DFT results

Task: estimate the scalar-relativistic CCSD(T) result for an isolated P⁰–I⁰ atom pair (head-on impact, CM-frame energies, lowest electronic state obtained) (remark: not checked against measurements).
Answer: closest-approach distance at 1 eV 1.897 Å, closest-approach distance at 3 eV 1.810 Å, closest-approach distance at 10 eV 1.634 Å, closest-approach distance at 30 eV 1.407 Å, closest-approach distance at 100 eV 1.099 Å and closest-approach distance at 300 eV 0.822 Å

Task: estimate the scalar-relativistic Hartree-Fock result for an isolated V⁰–Nb⁰ atom pair (head-on impact, CM-frame energies, lowest electronic state obtained) (remark: not checked against measurements).
Answer: closest-approach distance at 10 eV 1.537 Å, closest-approach distance at 30 eV 1.275 Å, closest-approach distance at 100 eV 1.016 Å, closest-approach distance at 300 eV 0.803 Å, closest-approach distance at 1000 eV 0.582 Å and closest-approach distance at 3000 eV 0.4008 Å

Q: What does scalar-relativistic ωB97M-V give for a homonuclear pair of neutral nitrogen atoms in isolation (head-on impact, CM-frame energies, lowest electronic state obtained) (remark: not checked against measurements)?
A: The closest-approach distance at 1 eV is 0.824 Å, the closest-approach distance at 3 eV is 0.807 Å, the closest-approach distance at 10 eV is 0.761 Å, the closest-approach distance at 30 eV is 0.679 Å, the closest-approach distance at 100 eV is 0.543 Å and the closest-approach distance at 300 eV is 0.3856 Å.

Task: estimate the scalar-relativistic CCSD(T) result for an isolated B⁰–Ga⁰ atom pair (head-on impact, CM-frame energies, lowest electronic state obtained) (remark: not checked against measurements).
Answer: closest-approach distance at 1000 eV 0.3322 Å and closest-approach distance at 3000 eV 0.2029 Å

Q: What does scalar-relativistic LDA give for an isolated Se⁰–Ir⁰ atom pair (head-on impact, CM-frame energies, lowest electronic state obtained) (remark: not checked against measurements; lacks spin-orbit coupling, which matters here)?
A: The closest-approach distance at 1 eV is 1.670 Å, the closest-approach distance at 3 eV is 1.629 Å, the closest-approach distance at 10 eV is 1.526 Å, the closest-approach distance at 30 eV is 1.367 Å and the closest-approach distance at 100 eV is 1.143 Å.

Task: estimate the scalar-relativistic r2SCAN result for an isolated pair of neutral F and Au atoms (lowest electronic state found, head-on collision, by centre-of-mass energy) (remark: not checked against measurements).
Answer: closest-approach distance at 1000 eV 0.511 Å and closest-approach distance at 3000 eV 0.3476 Å

Task: estimate the scalar-relativistic PBE0 result for an isolated pair of neutral C and Mo atoms (lowest electronic state found, head-on collision, by centre-of-mass energy) (remark: not checked against measurements).
Answer: closest-approach distance at 1000 eV 0.4002 Å and closest-approach distance at 3000 eV 0.2562 Å

Q: What does scalar-relativistic r2SCAN give for an isolated Al⁰–Xe⁰ atom pair (head-on impact, CM-frame energies, lowest electronic state obtained) (remark: not checked against measurements)?
A: The closest-approach distance at 1000 eV is 0.553 Å and the closest-approach distance at 3000 eV is 0.3698 Å.

Q: What does scalar-relativistic CCSD(T) give for an isolated F⁰–Zr⁰ atom pair (head-on impact, CM-frame energies, lowest electronic state obtained) (remark: not checked against measurements)?
A: The closest-approach distance at 1000 eV is 0.4497 Å.

Task: estimate the scalar-relativistic ωB97M-V result for an isolated Ar⁰–Os⁰ atom pair (head-on impact, CM-frame energies, lowest electronic state obtained) (remark: not checked against measurements; lacks spin-orbit coupling, which matters here).
Answer: closest-approach distance at 1 eV 2.352 Å, closest-approach distance at 3 eV 1.945 Å, closest-approach distance at 10 eV 1.634 Å, closest-approach distance at 30 eV 1.361 Å and closest-approach distance at 100 eV 1.076 Å

Task: estimate the scalar-relativistic MP2 result for an isolated pair of neutral Ca and Sr atoms (lowest electronic state found, head-on collision, by centre-of-mass energy) (remark: not checked against measurements).
Answer: closest-approach distance at 1000 eV 0.556 Å

Q: What does scalar-relativistic ωB97M-V give for an isolated Mg⁰–Hf⁰ atom pair (head-on impact, CM-frame energies, lowest electronic state obtained) (remark: not checked against measurements; lacks spin-orbit coupling, which matters here)?
A: The closest-approach distance at 1 eV is 2.346 Å, the closest-approach distance at 3 eV is 2.068 Å, the closest-approach distance at 10 eV is 1.661 Å, the closest-approach distance at 30 eV is 1.330 Å and the closest-approach distance at 100 eV is 1.018 Å.